Simulation summary

We ran optB86b-vdW on 5L WSe2 (AbA CaC AcA CaC AbA) (stacking listed bottom to top, anions in uppercase) (remark: not checked against measurements; sensitive to the choice of valence shells) and found that its binding energy per interface between layers is 25.12 meV Å⁻². We ran HSE06 on Os on Hf's site in monoclinic HfO2 (P21/c) (charge 0, spin 1, about C1 symmetry, nucleus: O with 1 Os at 2.09 Å and 3 Hf at 2.16 to 2.29 Å, 2.09 Å from the atom with the most spin) and found that its isotropic part of the ¹⁷O hyperfine tensor is -6.17 MHz, its uniaxial hyperfine constant b of the oxygen-17 nucleus (A∥ = a + 2b) is 2.78 MHz, its CQ(¹⁷O) is -2.84 MHz, its asymmetry parameter η is 0.41, its local spin population from Voronoi analysis is 0.061 electrons and its integrated s spin density inside the atomic PAW sphere is 0.001 electrons. When a single W adatom on C11b WSi2(103) with mixed Si/W termination (unreconstructed surface) is calculated with PBEsol + transition-state theory with r2SCAN vibrations (remark: the same calculation in r2SCAN missed its lab check on pure metals' adatoms; its lowest form is W on Si's site plus Si adatom; a lower path may exist; may not be converged with the cell's size; this ideal face wouldn't be stable in equilibrium), the log10 of the defect diffusion coefficient in cm²/s at 300 °C perpendicular to [010] is -16.5, the log10 [δ_sD_s (cm³/s)] across [010], 100 °C, stoichiometric compound is -56.0, the log10 [δ_sD_s (cm³/s)] across [010], 300 °C, stoichiometric compound is -39.3 and the log10 [δ_sD_s (cm³/s)] across [010], 400 °C, stoichiometric compound is -34.6. We ran r2SCAN with a full core hole on an O atom (of a hydroxyl; neighbours Ga at 1.84 Å (which has 4 O), Zn at 1.89 Å (4 O); H at 0.987 Å; 0.99 Å from the defect) at interstitial H (charge +1; as a hydroxyl; nearest metals Zn at 2.4 Å, Ga at 2.5 Å, Ga at 2.8 Å, Ga at 2.8 Å and Ga at 2.9 Å) in amorphous Ga-Zn oxide (Ga:Zn = 2:1) (1 eV broadening, energy scale calibrated to ZnO's measured peak) (remark: such values missed their lab check; a learned potential made the glass; includes a lasting rearrangement of the glass) and found that its E_onset (O K-edge, σ = 0.25 Mb) is 534.30 eV, its O K-edge absorption centroid position in the 528–548 eV window is 539.97 eV, its O K-edge XAS peak position (1st of 2 peaks) is 537.5 eV and its O K-edge NEXAFS peak energy (2nd peak out of 2) is 539.3 eV. We ran HSE06 on N-for-O substitution with extra F near the interface of a-SiO2 capping a-InGaZnO4 (model 2) (a-InGaZnO4 side of interface 1, d = 1.5 Å) (remark: one site in one model; shallow levels aren't counted; the defect moves or rebonds away from this site; includes a wider rearrangement of the stack; a more oxidized form may be more stable; its depth differs with its charge) and found that its stable charge q with the Fermi energy at the amorphous InGaZnO4 conduction-band edge is -1 e. When a C atom (bonded to 2 H, C and P) of intact adsorbed BuPO3H2 on (2×2)-O/Ru(0001) (0.25 ML, hcp hollow) (adsorbate coverage of 0.57 per nm²) is calculated with PBEsol ΔSCF on r2SCAN+rVV10 geometries (remark: not checked against measurements), the core-level C 1s binding-energy shift (relative to C bonded to 2 H, C and P in gaseous BuPO3H2, after adding the adsorbate-free surface's work function) is -0.53 eV. When Ce-doped MgZnO2 (Pmc2₁), 12.5% Ce_Zn, 2.6×10²¹ cm⁻³ (non-SOC calculation, ordered alloy host at its undoped r2SCAN lattice constants, periodic neutral impurity array) is calculated with HSE06 on r2SCAN geometries (remark: not checked against measurements), the ΔEV on doping (host-core aligned) is -0.144 eV, the spectral weight PKm(k) of the valence band edge state is 85 %, the Ce character at the top of the valence band is 0.3 %, the doping-induced conduction band edge shift (aligned at the host cores) is -0.178 eV, the fraction of spectral weight preserved at the conduction band edge is 86 % and the CBM weight on Ce is 4.6 %. We ran r2SCAN+rVV10 on the etch step (*Si)3Si(CH3) + HF(g) + HF(g) → (*Si)3SiF + CH4(g) + HF(g) (HF replacing CH3, with a second HF as the proton's relay) on Si(111), with one CH3 on each top Si atom (1.15 nm² cell) and found that its Si-F distance at the transition state (a bond that the reaction forms) is 3.04 Å, its F-H distance at the transition state (a bond that the reaction forms) is 1.23 Å, its C-H distance at the transition state (a bond that the reaction forms) is 1.25 Å, its F-H distance at the TS (shorter of the two bonds cleaved) is 1.07 Å, its F-H bond length at the saddle point, longer of two broken bonds is 1.35 Å and its silicon–carbon separation in the transition state for the bond that breaks is 2.14 Å. When P_Si–V_Zr in zircon-type ZrSiO4 (charge -1, C1 symmetry, atom: the defect's P, with 4 O as neighbours) is calculated with r2SCAN, the on-site IFC along the stiffest principal axis (rest of the lattice fixed) is 75.7 eV/Å², the on-site force constant along the intermediate principal axis (all other atoms fixed) is 63.4 eV/Å² and the smallest eigenvalue of the on-site force-constant matrix with all other atoms held fixed is 46.5 eV/Å². We ran HSE06 on r2SCAN geometries on a Zn atom (bonded to 4 O at 1.99 to 2.09 Å) (the higher in coupling of 2 such) in amorphous indium-zinc oxide (1:5 In:Zn) (defect-free quenched configuration #6) (remark: such values missed their lab check; a learned potential made the glass; the sign means little, as η is near 1) and found that its ⁶⁷Zn quadrupolar coupling constant C_Q is -16.4 MHz. We ran r2SCAN on an O atom (bonded to 4 Zn; 3.53 Å from the defect) at an O vacancy (charge 0; the missing O was bonded to 1 Ga and 2 Zn; nearest metals Zn at 1.3 Å, Ga at 1.6 Å, Zn at 2.2 Å, Zn at 3.4 Å and Ga at 3.4 Å) in amorphous gallium-zinc oxide (1:2 Ga:Zn) (remark: such values missed their lab check; a learned potential made the glass) and found that its ¹⁷O quadrupolar coupling constant C_Q is 1.25 MHz and its electric field gradient asymmetry parameter is 0.67. When Mg_Al–Sc_Al in w-AlN (charge -1, atom: Sc with 4 N at 2.00 to 2.09 Å, part of the defect) is calculated with HSE06 ΔSCF on r2SCAN geometries (remark: such values missed their lab check, which had only other elements), the Sc 2p core-level shift with respect to Sc_Al in the 0 charge state is -0.67 eV. We ran rev-vdW-DF2 on SiH2Cl(ads) → SiHCl(ads) + H(ads) on C54-TiSi2(131) (Si/Ti termination, a < b < c) and found that its Si-H bond length in the transition state (breaking bond) is 2.16 Å, its magnitude of the TS imaginary frequency with the slab atoms held fixed is 623 cm⁻¹, its net Bader charge of the adsorbate at the transition state is -0.74 e and its ZPVE correction to the forward barrier height is -0.08 eV. When interstitial H in amorphous In-Hf-O with an In/Hf atomic ratio of 5/1 (independent structural model 3 with 155 atoms) is calculated with DD-PBE0 + transition-state theory with r2SCAN prefactors (remark: a learned potential made the glass; the activation energy is too high, to judge by measurements on In-Ga-Zn oxides), the diffusion activation energy of the defect (charge state +1, 100–400 °C) is 1.15 eV and the base-10 logarithm of the diffusivity prefactor D0 in cm²/s in the +1 charge state, 100–400 °C is -1.5. When Ca_Ga–Fe_Ga in beta-Ga2O3 (charge +1, spin 3/2, on the Ga site with 6 O at a mean 2.00 Å and the Ga site with 6 O at a mean 2.00 Å, about C1 symmetry, nucleus: Fe with 6 O at 1.74 to 1.96 Å, part of the defect and with the most spin) is calculated with PBEsol on HSE06 geometries (remark: the ground state is unsure), the local spin population from Voronoi analysis is 2.182 electrons. We ran optB88-vdW//rev-vdW-DF2 on the reaction HCHO* → HCO* + H* on Ir(111) precovered with 7.8 CO per nm² (1.03 nm² cell) (remark: the same calculation in rev-vdW-DF2 missed its lab check on clean surfaces' barriers; the layer rearranges into a higher form than its reference, and a lower one may exist; the saddle is mainly another motion than the bond's breaking) and found that its activation barrier relative to the adsorbed reactant is 0.22 eV and its reverse activation barrier from the separately adsorbed products is 0.74 eV.